DFT (r2SCAN) gives Bi4MgO8 in #1 a refractive index for light polarized at θ = 80° from z and φ = 30° from x of 2.305, a refractive index for light polarized at θ = 80° from z and φ = −62° from x of 2.418 and a refractive index for light polarized at θ = 14° from z and φ = 165° from x of 2.569.

DFT (r2SCAN) predicts that Ba2Si5N8 in #31 has a n (E ∥ a) of 2.144, an index of refraction for b-polarized light of 2.156 and a refractive index for light polarized along the c axis of 2.138.

DFT (r2SCAN) gives Zn2SiO5 in Imm2 a n (E ∥ a) of 1.708, an index of refraction for b-polarized light of 1.636 and a refractive index for light polarized along the c axis of 1.631.

r2SCAN and r2SCAN+rVV10 gives I-Cu2WS4 a no of 2.652 and a refractive index for light polarized along the c axis of 2.204.

r2SCAN and r2SCAN+rVV10 predicts that Bi3GaS6 in #36 has a n (E ∥ a) of 3.364, an index of refraction for b-polarized light of 3.276 and a refractive index for light polarized along the c axis of 3.313.

r2SCAN and r2SCAN+rVV10 predicts that HfSeS in #156 has a no of 3.217 and a refractive index for light polarized along the c axis of 2.286.

DFT (r2SCAN) predicts that BaGaH5 in #4 has a refractive index for light polarized at θ = 1° from z and φ = 180° from x of 1.917, an index of refraction for b-polarized light of 1.928 and a refractive index for light polarized at θ = 89° from z and φ = 0° from x of 1.930.

DFT (r2SCAN) gives BaAg2SiSe3S in #1 a refractive index for light polarized at θ = 85° from z and φ = −134° from x of 2.415, a refractive index for light polarized at θ = 49° from z and φ = 132° from x of 2.544 and a refractive index for light polarized at θ = 42° from z and φ = −39° from x of 2.620.

DFT (r2SCAN) gives Al9Si2O16(BO3) in #8 a refractive index for light polarized at θ = 50° from z and φ = 180° from x of 1.623, a refractive index for light polarized at θ = 40° from z and φ = 0° from x of 1.639 and an index of refraction for b-polarized light of 1.649.

DFT (r2SCAN) gives Zn4Se3S in #160 a no of 2.484 and a refractive index for light polarized along the c axis of 2.480.

DFT (r2SCAN) gives ZnHfN2 in #122 a no of 2.483 and a refractive index for light polarized along the c axis of 2.543.

DFT (r2SCAN) gives Bi(HSeO3)(SeO3) in #36 a n (E ∥ a) of 1.964, an index of refraction for b-polarized light of 1.782 and a refractive index for light polarized along the c axis of 1.714.

r2SCAN and r2SCAN+rVV10 gives Cd2TeSe in #115 a no of 2.667 and a refractive index for light polarized along the c axis of 2.664.

DFT (r2SCAN) predicts that AgAlTeS in #24 has a n (E ∥ a) of 2.526, an index of refraction for b-polarized light of 2.599 and a refractive index for light polarized along the c axis of 2.541.

r2SCAN and r2SCAN+rVV10 gives BaSe2S in #113 a no of 2.593 and a refractive index for light polarized along the c axis of 2.410.

DFT (r2SCAN) predicts that LaF3 in P63cm has a no of 1.664 and a refractive index for light polarized along the c axis of 1.660. Experiment gives LaF3 (P-3c1) a refractive index of 1.592 (single crystal, at 1064 nm, in the basal plane, 300 K). Experiment gives LaF3 (hexagonal, P-3c1) a refractive index of 1.6022 (at 546.07 nm, along c).

DFT (r2SCAN) gives AgZn2GaSe4 in #121 a no of 2.661 and a refractive index for light polarized along the c axis of 2.651.

r2SCAN and r2SCAN+rVV10 predicts that Sr4BiAsO in I4mm has a no of 2.740 and a refractive index for light polarized along the c axis of 2.653.

DFT (r2SCAN) gives GaTa(PO4)2(SO4) in #9 a refractive index for light polarized at θ = 16° from z and φ = 180° from x of 1.680, an index of refraction for b-polarized light of 1.705 and a refractive index for light polarized at θ = 74° from z and φ = 0° from x of 1.717.

DFT (r2SCAN) gives Ga3AsS3 in #8 a refractive index for light polarized at θ = 30° from z and φ = 0° from x of 2.508, a refractive index for light polarized at θ = 60° from z and φ = 180° from x of 2.562 and an index of refraction for b-polarized light of 2.607.

DFT (r2SCAN) gives BeGeAs2 in #122 a no of 3.348 and a refractive index for light polarized along the c axis of 3.327.

DFT (r2SCAN) predicts that BaBi2Al2O7 in #155 has a no of 1.876 and a refractive index for light polarized along the c axis of 1.755.

DFT (r2SCAN) predicts that Ba2As6O11 in P1 has a refractive index for light polarized at θ = 12° from z and φ = 81° from x of 1.821, a refractive index for light polarized at θ = 84° from z and φ = −40° from x of 1.937 and a refractive index for light polarized at θ = 80° from z and φ = −131° from x of 1.974.

r2SCAN and r2SCAN+rVV10 gives InAl4Sb5 in #44 a n (E ∥ a) of 3.286, an index of refraction for b-polarized light of 3.296 and a refractive index for light polarized along the c axis of 3.288.

r2SCAN and r2SCAN+rVV10 gives CuAlP2Se6 in #146 a no of 3.066 and a refractive index for light polarized along the c axis of 2.237.

r2SCAN and r2SCAN+rVV10 gives Se2S in #1 a refractive index for light polarized at θ = 42° from z and φ = −2° from x of 2.099, a refractive index for light polarized at θ = 88° from z and φ = −94° from x of 2.279 and a refractive index for light polarized at θ = 48° from z and φ = 175° from x of 2.892.

DFT (r2SCAN) predicts that Na2CdGe2S6 in #9 has a refractive index for light polarized at θ = 79° from z and φ = 180° from x of 2.025, an index of refraction for b-polarized light of 2.108 and a refractive index for light polarized at θ = 11° from z and φ = 0° from x of 2.146.

r2SCAN and r2SCAN+rVV10 predicts that C8H6CdClN3O3S in #4 has an index of refraction for b-polarized light of 1.639, a refractive index for light polarized at θ = 49° from z and φ = 180° from x of 1.645 and a refractive index for light polarized at θ = 41° from z and φ = 0° from x of 1.849.

DFT (r2SCAN) gives MgCdS2 in #156 a no of 2.118 and a refractive index for light polarized along the c axis of 2.126.

DFT (r2SCAN) gives In4Sn3O12 in P1 a refractive index for light polarized at θ = 29° from z and φ = 165° from x of 2.098, a refractive index for light polarized at θ = 63° from z and φ = −41° from x of 2.103 and a refractive index for light polarized at θ = 79° from z and φ = 55° from x of 2.105.

DFT (r2SCAN) gives Mg2Cd3TeS4 in I-4m2 a no of 2.291 and a refractive index for light polarized along the c axis of 2.246.

r2SCAN and r2SCAN+rVV10 predicts that MgIn2Te4 in I-4 has a no of 2.734 and a refractive index for light polarized along the c axis of 2.765.